Computed values

## LiPtGa2 (Fm-3m)
r2SCAN results
ħω_ph at 50% of cumulative ρ(77 K): 7.7 meV

## Mo₆VW (P4/mmm)
r2SCAN results
ħω_ph at 50% of cumulative ρ(77 K): 23 meV

## Ni2ZrAl (Fm-3m)
r2SCAN results
ħω_ph at 50% of cumulative ρ(77 K): 7.4 meV

## TaW (P2₁/m)
PBEsol + SOC results
ħω_ph at 50% of cumulative ρ(77 K): 18 meV

## C₂CoHo (Amm2)
r2SCAN results
ħω_ph at 50% of cumulative ρ(77 K): 16 meV

## Er₄Sb₃ (I4̄3d)
r2SCAN results
ħω_ph at 50% of cumulative ρ(77 K): 8.8 meV

## LaNi₂Si (R3̄m)
r2SCAN results
ħω_ph at 50% of cumulative ρ(77 K): 12 meV

## CN₅Ti₆ (C2/m)
r2SCAN results
ħω_ph at 50% of cumulative ρ(77 K): 25 meV